Calculated properties

- Ba2SrRuO6 (Fm-3m, #225): GGA-PBEsol bulk modulus B 114 GPa
- MnFeSn (Pnma, #62): SevenNet-l3i5 (machine-learned potential) bulk modulus B 132 GPa